Q: What does r2SCAN give for Ta2CoAu (P4mm)?
A: The Au NQCC (absolute value) is 71.7 MHz and the highest ν_NQR(Au) is 35.8 MHz.

Q: What does r2SCAN + SOC give for ZrFeAl (Imma)?
A: The magnetic anisotropy constant K is 0.23 MJ/m³, the magnetocrystalline anisotropy energy is 0.070 meV per magnetic atom, the magnetic anisotropy field HK is 1.7 T, the magnetic hardness parameter √(K/(μ₀M_s²)) is 1.61 and the theoretical (BH)_max is 22 kJ/m³.

Q: What does r2SCAN give for ordered AuBSe0.5S1.5 (C2)?
A: The B NQCC (absolute value) is 0.287 MHz.

Q: What does r2SCAN with HSE06 band edges give for C at the O position (C_O) in PbAs2O6 (P-31m) (growth conditions most conducive to defect formation)?
A: The charge-state +2 formation energy (EF at the VB maximum) is 1.88 eV.

Q: What does r2SCAN+rVV10 give for CdGa4Sb4S (R3m)?
A: The √⟨u_c²⟩ of S at 298 K is 0.104 Å and the rms displacement of S perpendicular to c at 298 K is 0.113 Å.

Task: estimate the r2SCAN+rVV10 shifted to the HSE06 gap result for Cr(O2)F4 (P-1).
Answer: limiting efficiency of a 0.5-micrometre-thick solar cell based on the direct absorption spectrum 7.8 %

Q: What does r2SCAN give for LaPd4Au2 (I4/mmm)?
A: The principal component of the electric field gradient at the gold site is -7.84 ×10²¹ V/m², the gold electric field gradient (EFG) asymmetry parameter is 0.00, the Au NQCC (absolute value) is 104 MHz and the highest ν_NQR(Au) is 51.8 MHz.

Task: estimate the r2SCAN result for CaLaPtSi3 (Fmmm).
Answer: principal component of the electric field gradient at the platinum site 43.5 ×10²¹ V/m² and platinum electric field gradient (EFG) asymmetry parameter 0.04

Q: What does r2SCAN give for Ca2Ni4IrSb3 (P-4m2) (remark: metallic, and in good metals electrons carry most of the heat)?
A: The Pugh's ductility index (B/G) is 4.19, the longitudinal sound velocity vL is 4.15 km s⁻¹, the transverse sound velocity is 1.77 km s⁻¹, the average sound velocity is 2.00 km s⁻¹, the TD is 225 K and the minimum lattice thermal conductivity κ_min is 0.61 W m-1 K-1.

Task: estimate the r2SCAN result for Y4Cu3Al (Pmm2).
Answer: μ0M 0.003 T and spin polarization at the Fermi level 5 %

Task: estimate the r2SCAN result for Hf3ZrMn2 (P4/mmm).
Answer: Néel transition temperature 928 K, TMF 1160 K, paramagnetic Curie temperature θp 810 K and minimum spin-wave velocity 23 km s⁻¹

Q: What does r2SCAN give for a-ScO1.09N0.27/SiGe (remark: a learned potential made the glass; this method failed its lab check)?
A: The density ρ of the insulating film is 3.675 g cm⁻³ and the high-frequency dielectric constant of the insulator is 4.837.